First-principles data

CCSD(T)//PBE0-D3(BJ) predicts that the gas-phase reaction SnH3(vinyl) → SnH2 + C2H4 (remark: not checked against measurements) has a reaction enthalpy at 298 K of 55.3 kJ/mol.
HSE06 gives interstitial H near the interfaces of Hf0.5Zr0.5O2 on an interfacial SiO2 layer on Si(001) (1.5 Å into the amorphous Hf0.5Zr0.5O2 from interface 3, the second interface of SiO2 with Hf0.5Zr0.5O2, bonded to 1 O at charge +1, bonded to 1 Hf at charge -1) (remark: one site in one model) a net spin magnetic moment in charge state 0 of 1 μB, a shortest bond length of the H atom, to Hf, charge state 0 of 2.394 Å, an atomic charge of H in the intrinsic atomic orbital basis, charge state 0 of 0.01 e and a maximum on-site spin moment from Hirshfeld partitioning, on H, charge state 0 of 0.56 μB.
rev-vdW-DF2 predicts that one Bi atom on free-standing monolayer 1H-TaS2 with one Ta vacancy (where it lands) (remark: the same calculation in r2SCAN+rVV10 missed its lab check) has a magnitude of z relative to the sheet midplane of 2.68 Å.
r2SCAN+rVV10 predicts that an Ta cluster (n = 4) deposited on α-cristobalite SiO2(101) with 4.9 Q³ (single) silanols per nm² (most stable cluster geometry obtained, surface reaction not included) (remark: this method missed its lab check; rests on an intact structure that is metastable against reacting with the surface) has a per-atom dissociation energy of the supported cluster into isolated adatoms of 3.39 eV, an energy per atom relative to the bulk metal of 3.69 eV, a binding energy per atom relative to free atoms (positive = bound) of 4.61 eV and a binding energy relative to separate adsorbed clusters of 2 and 2 atoms (positive if bound) of 5.72 eV.
harmonic transition-state theory on RPBE//rev-vdW-DF2 predicts that the reaction SiH3N(CH3)2* → N(CH3)2* + SiH3* on Si-terminated TiSi(210) (axes b < c < a) has a log10 of the rate constant of the forward reaction in s⁻¹ at 200 °C of 7.5, a log10 of the rate constant of the forward reaction in s⁻¹ at 300 °C of 8.5, a log10 of the rate constant of the forward reaction in s⁻¹ at 400 °C of 9.2, a log10 of the site-normalized backward rate constant in s⁻¹ at unit coverages, 300 °C of 8.9 and a log₁₀ of the surface reaction probability per collision from the gas phase at 300 °C of -7.2.
ωB97M-V/SMD//B3LYP-D4 predicts that the first transition state in the aqueous oxidation of the Si-C bond of Si(OH)3-CH3 (a cluster model of a low-k organosilicate) by HO2⁻ (3 further explicit waters, etchant at 1 mol/L, multistep oxidation; at this point: Si-O forms) has a Si-C Wiberg bond order (bond to the leaving group) of 0.77, an IAO-derived charge of the silicon center of 1.79 e, a charge of the departing C atom in the intrinsic atomic orbital basis of -0.93 e and a bond order (Wiberg) of the nascent Si–O bond of 0.21.
LDA gives wz-AlN containing Mg and Hf at overall cation-site fractions of 12.5% and 12.5%, with the dopants arranged in unbroken columns along [0001] (variable-cell relaxation to zero stress, Al36Mg6Hf6N48 supercell) (remark: the same calculation in r2SCAN+rVV10 missed its lab check) an ε_∞ perpendicular to c of 4.91 and an ε_∞,∥ of 5.17.
LDA predicts that SrZrO3 perovskite (epitaxial (111) film, -2% in-plane biaxial strain, P21/c symmetry, axes a_pc ≤ b_pc ≤ c_pc) (remark: the same calculation in r2SCAN+rVV10 missed its lab check; r2SCAN+rVV10 missed a lab check of how strain shifts anatase's soft mode) has a frequency of the soft mode polarized along a of 119 cm-1, a b-axis soft-mode frequency of 197 cm-1, a soft phonon frequency for polarization along c of 197 cm-1, a soft-mode fraction of the ionic dielectric constant along a of 0.12, a ratio of the soft-mode dielectric strength to the ionic permittivity along b of 0.22 and a fractional soft-mode contribution to ε_ion along c of 0.22.
PBEsol predicts that Al3Sc (amorphous) (rapidly cooled from the liquid state) (remark: a learned potential made the glass) has a Fermi-level density of states of 0.55 states/(eV atom) and an energy above the Pm-3m crystal of 0.245 eV/atom.
RPBE on rescaled rev-vdW-DF2 geometries predicts that substitutional S on one Al site 1.1 Å below the Al-terminated Al3Ta(110) surface (S shifts off the site during geometry optimization) (remark: the same calculation in rev-vdW-DF2 missed its lab check on pure metals) has a reaction energy for substituting S for Al, consuming H2S(g) and releasing H2(g) and Al(s) of 1.06 eV and an energy of the impurity at this site relative to the same kind of site 4.0 Å deep (negative means more stable here) of -0.86 eV.
harmonic transition-state theory on r2SCAN+rVV10//rev-vdW-DF2 predicts that the loss of one H atom from adsorbed CHC(CF3)O to the Rh(211) surface, leaving CC(CF3)O* and H* (remark: the same calculation in rev-vdW-DF2 missed its lab check on barriers; the slab's lower magnetic state isn't used) has a log10 of the rate constant of the forward reaction in s⁻¹ at 200 °C of 13.0, a log10 of the rate constant of the forward reaction in s⁻¹ at 300 °C of 13.1, a log10 of the rate constant of the forward reaction in s⁻¹ at 400 °C of 13.1 and a log10 of the site-normalized backward rate constant in s⁻¹ at unit coverages, 300 °C of 5.3.
HSE06 predicts that Al on N's site in a stack of monoclinic ZrO2(010) between TiN(001) electrodes with 5.5 more O per nm² (2.0 Å from the electrode's outer plane at interface 1, at a site bonded to 5 Ti, 9.2×10¹³ per cm²) (remark: one site in one model; the defect moves or rebonds away from this site; includes another atom's leaving its site) has a Bader partial charge of Al of 2.58 e.